Calculated properties

We ran DFT (r2SCAN) on monoclinic AgAl₅ (space group C2/m) (on the lattice of NiAl5) and found that its mean distance to the closest neighbouring atom is 2.717 Å and its average distance from the Ag site to its 12 nearest neighbors is 2.738 Å.